Computed values

With r²SCAN, we obtain for C49 HfSi2 (space group Cmcm) a rms displacement along one axis at 0 K (Hf) of 0.028 Å and a rms displacement along one axis at 0 K (Si) of 0.047 Å. With r²SCAN, we obtain for half-Heusler LiGaSi a rms displacement along one axis at 0 K (Li) of 0.092 Å, a rms displacement along one axis at 0 K (Ga) of 0.043 Å and a rms displacement along one axis at 0 K (Si) of 0.050 Å. Calculations on Ta<sub>2</sub>C (space group Pbcn) with r²SCAN yield a rms displacement along one axis at 0 K (Ta) of 0.026 Å and a rms displacement along one axis at 0 K (C) of 0.048 Å. With r²SCAN, we obtain for TaMnIrAl (space group F-43m) a rms displacement along one axis at 0 K (Ta) of 0.026 Å, a rms displacement along one axis at 0 K (Mn) of 0.036 Å, a rms displacement along one axis at 0 K (Ir) of 0.025 Å and a rms displacement along one axis at 0 K (Al) of 0.046 Å. Calculations on PrFeGe<sub>3</sub> (space group I4mm) with r²SCAN yield a rms displacement along one axis at 0 K (Pr) of 0.036 Å, a rms displacement along one axis at 0 K (Fe) of 0.039 Å and a rms displacement along one axis at 0 K (Ge) of 0.043 Å. With r2SCAN+rVV10, we obtain for Ag3CuI4 (space group I-42m) a rms displacement along one axis at 0 K (Ag) of 0.062 Å, a rms displacement along one axis at 0 K (Cu) of 0.062 Å and a rms displacement along one axis at 0 K (I) of 0.050 Å. Calculations on BiNiTaO<sub>6</sub> (space group P4<sub>2</sub>nm) with r2SCAN+U yield a rms displacement along one axis at 0 K (Bi) of 0.027 Å, a rms displacement along one axis at 0 K (Ni) of 0.039 Å, a rms displacement along one axis at 0 K (Ta) of 0.028 Å and a rms displacement along one axis at 0 K (O) of 0.055 Å. Calculations on MnP-type ZrTe (space group Pnma) with r²SCAN yield a rms displacement along one axis at 0 K (Zr) of 0.037 Å and a rms displacement along one axis at 0 K (Te) of 0.035 Å. Calculations on AuRhF<sub>6</sub> (space group R-3) with r²SCAN yield a rms displacement along one axis at 0 K (Au) of 0.032 Å, a rms displacement along one axis at 0 K (Rh) of 0.034 Å and a rms displacement along one axis at 0 K (F) of 0.064 Å. With r²SCAN, we obtain for SrMgP<sub>2</sub>O<sub>7</sub> (space group P2<sub>1</sub>/c) a rms displacement along one axis at 0 K (Sr) of 0.042 Å, a rms displacement along one axis at 0 K (Mg) of 0.052 Å, a rms displacement along one axis at 0 K (P) of 0.041 Å and a rms displacement along one axis at 0 K (O) of 0.059 Å. Calculations on CdI2-type SnSe<sub>2</sub> with r2SCAN+rVV10 yield a rms displacement along one axis at 0 K (Sn) of 0.040 Å and a rms displacement along one axis at 0 K (Se) of 0.044 Å. With r2SCAN+U, we obtain for Ni<sub>6</sub>O<sub>7</sub> (space group P-1) a rms displacement along one axis at 0 K (Ni) of 0.037 Å and a rms displacement along one axis at 0 K (O) of 0.052 Å. Calculations on Sr<sub>7</sub>CaPd<sub>2</sub>O<sub>12</sub> (space group R32) with r²SCAN yield a rms displacement along one axis at 0 K (Sr) of 0.039 Å, a rms displacement along one axis at 0 K (Ca) of 0.044 Å, a rms displacement along one axis at 0 K (Pd) of 0.030 Å and a rms displacement along one axis at 0 K (O) of 0.057 Å. Calculations on Li3Gd(BO3)2 (space group P21/c) with r²SCAN yield a rms displacement along one axis at 0 K (Li) of 0.081 Å, a rms displacement along one axis at 0 K (Gd) of 0.031 Å, a rms displacement along one axis at 0 K (B) of 0.053 Å and a rms displacement along one axis at 0 K (O) of 0.058 Å. With r²SCAN, we obtain for Zn3N2 (space group Ia-3) a rms displacement along one axis at 0 K (Zn) of 0.044 Å and a rms displacement along one axis at 0 K (N) of 0.055 Å. Calculations on WTe2 (space group R3m) with r2SCAN+rVV10 yield a rms displacement along one axis at 0 K (W) of 0.030 Å and a rms displacement along one axis at 0 K (Te) of 0.034 Å.